Y-doped CaTiO3 perovskite with 1 Y on Ti sites and 1 interstitial hydrogen per 8 f.u., most stable configuration found, fully relaxed, P1 symmetry, pseudocubic a ≤ b ≤ c; PBEsol on r2SCAN+rVV10 geometries (remark: not checked against measurements); mean Z*_aa(Y) 4.46 e; average Born effective charge of Y along the b axis 4.70 e; average Born effective charge of Y along the c axis 4.82 e; mean Z*_aa(O) -2.82 e; average Born effective charge of O along the b axis -2.77 e; average Born effective charge of O along the c axis -2.70 e
perovskite-phase YAlO3, stress-free Pnma crystal, a ≤ b ≤ c along the pseudocubic cell edges; PBEsol on r2SCAN+rVV10 geometries (remark: not checked against measurements); mean Z*_aa(Y) 3.76 e; average Born effective charge of Y along the b axis 3.97 e; average Born effective charge of Y along the c axis 3.97 e; mean Z*_aa(Al) 2.93 e; average Born effective charge of Al along the b axis 2.93 e; average Born effective charge of Al along the c axis 2.93 e